First-principles data

Formula	Symmetry	System	Method	Result
Al2Te3	R3, no. 146	neutral V(Te) (site 1 of 4), Al-rich case, periodic cell with 30 atoms	SevenNet-0+D3(BJ) (machine-learned potential)	defect formation energy 0.9 eV
In3GaAlSb5	R3m, no. 160	neutral V(In) (site 1 of 3), supercell of 40 atoms	GGA-PBEsol	mean outward shift of the defect site's first shell of neighbours -0.473 Å; largest shift of a host atom 0.577 Å
Sr2ZrTiO6	P4/mmm, no. 123	-	GGA-PBE	volume 13 Å³/atom
Y2ZnHg	Fm-3m	-	DFT-LDA	calculated band gap 0.0 eV